Calculated properties

Ti2IrCu (Fm-3m), 193Ir Mössbauer spectrum by DFT (r2SCAN) => isomer shift against Ir metal (Ir) 2.39 mm/s, quadrupole splitting (Ir) 0.00 mm/s
La3Ir2Pt2Ge4 (Immm, No. 71), iridium-193 Mössbauer spectra by DFT (r2SCAN) => isomer shift against Ir metal (Ir) -0.47 mm/s
Y5IrGe2 (Pnma, No. 62), iridium-193 Mössbauer spectra by DFT (r2SCAN) => isomer shift against Ir metal (Ir) 2.99 mm/s
Y3Ir4Ge13 (Pm-3n, No. 223), iridium-193 Mössbauer spectra by DFT (r2SCAN) => isomer shift against Ir metal (Ir) -0.07 mm/s
La4RuIr2 (C2/m, No. 12), iridium-193 Mössbauer spectra by DFT (r2SCAN) => isomer shift against Ir metal (Ir) 2.10 mm/s
La5CoIrAu2 (Cmc2_1, No. 36), iridium-193 Mössbauer spectra by DFT (r2SCAN) => isomer shift against Ir metal (Ir) 3.40 mm/s
ScIrB4 (Pbam, No. 55), iridium-193 Mössbauer spectra by DFT (r2SCAN) => isomer shift against Ir metal (Ir) 0.02 mm/s
YRuIr2B (P4/mmm), 193Ir Mössbauer spectrum by DFT (r2SCAN) => isomer shift against Ir metal (Ir) 0.05 mm/s